Sn3S3Se2Te in P3m1, biaxially strained by -0.8% in the (0001) plane by rev-vdW-DF2 -> V/N 25.3 Å3/atom
In2AlSb3 in Imm2 by DFT-PBEsol -> frequency of the lowest Γ-point optical mode (negative values denote imaginary frequencies) 41.69 cm⁻¹
Sn4ZnTe5 in R-3m by DFT (r2SCAN) -> V/N 30.4 Å3/atom
KAlSiO4 in I-4, -1.5% biaxial strain parallel to (001), zero out-of-plane strain by r²SCAN0 -> calculated smallest valence-to-conduction band gap at the same k-point 7.617 eV, median optical transition energy E_med 16.32 eV
Nb2VMn3 in P6_3/mmc, 120° magnetically ordered state by DFT (r2SCAN) (remark: doubtful) -> net magnetization 0.00 μB per atom
Ga2AlNSb2 in P3m1 by DFT (LDA) -> calculated energy band gap 0.00 eV
Tm3PbB in Pm-3m by hybrid DFT (HSE06) -> largest atomic spin magnetic moment 1.966 μ_B
BaSrZr2O6 in Pmma, ordered Pmma structure with 67% unlike-atom pairs by DFT-PBEsol (remark: doubtful) -> directional harmonic mean hole mass ⟨1/m_h*⟩⁻¹ 4.577 m_0
neptunyl difluoride (NpO2F2) in R-3m, uniaxial strain ∥ [11-20]: +2% by MACE-MPA-0+D3(BJ) (machine-learned potential) -> V/N 15.6 Å3/atom
PdPt3Si4 in P-1, uniaxial strain ∥ [100]: -1.5% by SevenNet-0 (machine-learned potential) -> V/N 15.3 Å3/atom
Ni5Sn2 in P4/mmm by MACE-MPA-0 (machine-learned potential) -> C44 64.14 GPa, Poisson's ratio (Voigt–Reuss–Hill average) 0.344, v_L (polycrystal) 4.803 km/s, isotropic aggregate V_S 2.345 km/s, Debye temperature from elastic wave velocities 322.2 K
MoRhNiAg in P4mm by hybrid DFT (HSE06) -> calculated energy band gap 0.00 eV